Computed values

crystal; symmetry; case; method; result
TiZrAs; I4/mmm; (101) surface, terminated by a half-occupied layer of Ti, with Zr beneath; r²SCAN; displacement of surface titanium atoms away from the middle of the slab -0.11 angstrom
ScCaS2F; P4/nmm; (100) surface, ScCaS2F-terminated, with ScCaS2F beneath; r²SCAN; "displacement of surface calcium atoms away from the middle of the slab 0.06 angstrom; displacement of surface scandium atoms away from the middle of the slab -0.37 angstrom; displacement of surface fluorine atoms away from the middle of the slab 1.02 angstrom"
gamma′-AlCu3; -; (001) surface, terminated by 2 Cu, with CuAl beneath; r²SCAN; displacement of surface copper atoms away from the middle of the slab -0.14 angstrom
La2O2Te; I4/mmm; (101) surface, La-terminated, with O beneath; r²SCAN; displacement of surface lanthanum atoms away from the middle of the slab -0.23 angstrom
ziesite (V2Cu2O7); -; (011) surface, O-terminated, with O and 3 O beneath; r²SCAN; displacement of surface oxygen atoms away from the middle of the slab -0.07 angstrom
Ca5CoO6; C2/m; (111) surface, ending in Ca2O2 over CaCoO2; r2SCAN+U; "displacement of surface oxygen atoms away from the middle of the slab -0.09 angstrom; displacement of surface calcium atoms away from the middle of the slab 0.03 angstrom"
AlZn2CuS4; I-42m; (101) surface, terminated by a half-occupied layer of Cu, with S beneath; r²SCAN; displacement of surface copper atoms away from the middle of the slab -0.87 angstrom
CdNa2Cl4; Pbam; (110) surface, Na-terminated, with Cl beneath; r²SCAN; displacement of surface sodium atoms away from the middle of the slab -0.53 angstrom
AlRh2Sc; Fm-3m; (111) surface, terminated by a half-occupied layer of Sc, with Rh beneath; r²SCAN; displacement of surface scandium atoms away from the middle of the slab -0.13 angstrom
PdSr2O3; Immm; (001) surface, O-terminated, with Sr beneath; r²SCAN; displacement of surface oxygen atoms away from the middle of the slab -0.01 angstrom
C18H12Dy2O14; P-1; (110) surface, terminated by H (out of HO), with O (out of HO), a half-occupied layer of H, H (out of HO), O (out of HO) and 2 C beneath; r2SCAN+rVV10; displacement of surface hydrogen atoms away from the middle of the slab -0.17 angstrom
ReB2-type WB2; P6_3/mmc; (10-11) surface, B-terminated, with B and W beneath; r²SCAN; displacement of surface boron atoms away from the middle of the slab -0.91 angstrom
NP-SnPtLa; -; (101) surface, La-terminated, with LaPt beneath; r²SCAN; displacement of surface lanthanum atoms away from the middle of the slab -0.19 angstrom
Cr2Ag2O7; P-1; (010) surface, terminated by a half-occupied layer of O, with O beneath; r²SCAN; displacement of surface oxygen atoms away from the middle of the slab -0.05 angstrom
C3H8Cl5N2NaO2Os; P-1; (001) surface, H-terminated, with C, H, a half-occupied layer of C, a half-occupied layer of H, a half-occupied layer of C, N, N and H beneath; r2SCAN+rVV10; displacement of surface hydrogen atoms away from the middle of the slab -0.01 angstrom
NbFeF6; P-1; (01-1) surface, F-terminated, with 2 F beneath; r2SCAN+U; displacement of surface fluorine atoms away from the middle of the slab -0.03 angstrom
YbTlS2; R-3m; (10-11) surface, terminated by a half-occupied layer of Tl, with S beneath; r²SCAN; displacement of surface thallium atoms away from the middle of the slab 0.22 angstrom
MgSr3Ge2; Ibam; (121) surface, Sr-terminated, with Sr and SrMg beneath; r²SCAN; displacement of surface strontium atoms away from the middle of the slab -0.80 angstrom
In3S4; Fd-3m; (311) surface, terminated by a half-occupied layer of In, with 3 S beneath; r²SCAN; displacement of surface indium atoms away from the middle of the slab 0.13 angstrom
SnCoCu2Se4; I-42m; (001) surface, terminated by a half-occupied layer of Cu, with 2 Se beneath; r²SCAN; displacement of surface copper atoms away from the middle of the slab -1.22 angstrom
Mg2InPN4; Pmn21; (110) surface, ending in In over N; r²SCAN; displacement of surface indium atoms away from the middle of the slab -0.26 angstrom
GaZrPd2; Fm-3m; (111) surface, terminated by a half-occupied layer of Ga, with Pd beneath; r²SCAN; displacement of surface gallium atoms away from the middle of the slab -0.33 angstrom
Mg2OSe; Pmmn; (010) surface, Mg2OSe-terminated, with Mg2OSe beneath; r²SCAN; "displacement of surface selenium atoms away from the middle of the slab 0.11 angstrom; displacement of surface oxygen atoms away from the middle of the slab -0.03 angstrom"
BiPdYb; F-43m; (110) surface, BiPdYb-terminated, with BiPdYb beneath; r2SCAN+rVV10; "displacement of surface ytterbium atoms away from the middle of the slab -0.03 angstrom; displacement of surface palladium atoms away from the middle of the slab -0.16 angstrom; displacement of surface bismuth atoms away from the middle of the slab 0.09 angstrom"
GeAs4S8; F-43m; (100) surface, As2S4-terminated, with Ge beneath; r²SCAN; "displacement of surface arsenic atoms away from the middle of the slab -0.05 angstrom; displacement of surface sulfur atoms away from the middle of the slab 0.01 angstrom"
rock-salt YN; Fm-3m; (100) surface, YN-terminated, with YN beneath; r²SCAN; "displacement of surface yttrium atoms away from the middle of the slab -0.06 angstrom; displacement of surface nitrogen atoms away from the middle of the slab -0.11 angstrom"
C8H11NO7; P-1; (10-1) surface, ending in H over H2O; r2SCAN+rVV10; displacement of surface hydrogen atoms away from the middle of the slab -0.41 angstrom
YSc3(BO3)4; P-1; (1-12) surface, ending in 3 O over O; r²SCAN; displacement of surface oxygen atoms away from the middle of the slab -0.12 angstrom
ScRhAu2; P4/mmm; (111) surface, ending in ScRhAu2 over ScRhAu2; r²SCAN; "displacement of surface scandium atoms away from the middle of the slab -0.07 angstrom; displacement of surface rhodium atoms away from the middle of the slab -0.11 angstrom; displacement of surface gold atoms away from the middle of the slab 0.08 angstrom"
Cs2GeSe3; C2/m; (20-1) surface, Cs-terminated, with Se beneath; r2SCAN+rVV10; displacement of surface cesium atoms away from the middle of the slab -0.56 angstrom
Ni2MnMg3; Fd-3m; (100) surface, terminated by a half-occupied layer of Mn, with 2 Ni beneath; r²SCAN; displacement of surface manganese atoms away from the middle of the slab 0.05 angstrom
Ti2Se3; R-3; (0001) surface, terminated by a half-occupied layer of Ti, with 3 Se beneath; r²SCAN; displacement of surface titanium atoms away from the middle of the slab -0.47 angstrom